MACE-MPA-0 (machine-learned potential) run on CoAgSi2 (space group Pmc2_1, no. 26) (remark: doubtful: it relaxed to a cell whose proportions differ from the given one's by over 8%) finished: compression modulus = 119 GPa
PET-OMAD-S (machine-learned potential) run on Tl2BiSbS4 (space group C2/m) finished: compression modulus = 44 GPa